| formula | space group | system | functional | result |
|---|---|---|---|---|
| Hf-Ga compound HfGa | P-6m2 | - | vdW-DF-cx | density of states within about 0.2 eV of the Fermi level 1.048 states/eV per atom; mean Fermi velocity 3.971 10⁵ m/s |
| Ni-Al-Pt compound Ni₄Al₃Pt | Im-3m | - | DFT-LDA | density of states within about 0.2 eV of the Fermi level 0.507 states/eV per atom |
| Ir-Cu compound IrCu | Cmmm | - | DFT-LDA | density of states within about 0.2 eV of the Fermi level 1.075 states/eV per atom; mean Fermi velocity 3.841 10⁵ m/s |
| Fe-Co-Ni compound Fe₂CoNi | P-6m2 | - | DFT (PBE) | density of states within about 0.2 eV of the Fermi level 1.398 states/eV per atom; mean Fermi velocity 2.212 10⁵ m/s; spin polarisation near the Fermi level -7.34 %; largest spin moment on one atom 2.082 μB |
| NbMo3 | Cmmm | +2% uniaxial strain along [010] | DFT (PBEsol) | density of states within about 0.2 eV of the Fermi level 0.511 states/eV per atom; mean Fermi velocity 7.178 10⁵ m/s; energy relative to the unstrained cell 4.986 meV/atom; uniaxial stress, positive in tension 5.142 GPa |
| vanadium molybdenum chloride VMoCl₆ | P-31m | - | optB88-vdW | density of states within about 0.2 eV of the Fermi level 0.606 states/eV per atom; spin polarisation near the Fermi level 78.50 %; largest spin moment on one atom 1.625 μB |
| TaGeSi | P3₂12 | - | r2SCAN meta-GGA | density of states within about 0.2 eV of the Fermi level 0.326 states/eV per atom |
| HfZrCN | R3m | - | DFT (PBEsol) | density of states within about 0.2 eV of the Fermi level 0.239 states/eV per atom; mean Fermi velocity 8.546 10⁵ m/s |